Computed values

Nb on Hf's site in monoclinic HfO2 [P21/c] (charge 0, spin 1/2, about C1 symmetry, nucleus: Hf with 7 O at 2.05 to 2.24 Å, 3.4 Å from the atom with the most spin) was studied in HSE06 (remark: hardly checked against measurements for such a metal; the isotropic part lacks core polarization), where its ¹⁷⁷Hf HFC principal value A$_{ii}$ (lowest in magnitude) equals 5.44 MHz, its ¹⁷⁷Hf principal hyperfine coupling constant (middle by magnitude) equals 6.16 MHz and its principal component of A(¹⁷⁷Hf) with the largest absolute value equals 7.32 MHz.